First-principles data

Within r²SCAN, Tl2SiCl6 [Fm-3m] is found to have a volume of 25.5 Å^3/atom.

Zn2AsI [I-42d] was studied in r²SCAN, where its volume equals 27.3 Å^3/atom.